Nb₂O₅ (Pbam), N substitutional on O (site 3 of 3), 1-in-20 replacement
functional: DFT (PBE)
net spin moment of the cell: 1 μB
largest spin moment on one atom: 0.622 μB

ordered InSe₀.₇₅S₀.₂₅ (P3m1), I substitutional on Se (site 1 of 3), 1-in-12 replacement
functional: PBE+D3(BJ)
remark: doubtful
net spin moment of the cell: 0.112 μB
largest spin moment on one atom: 0.005 μB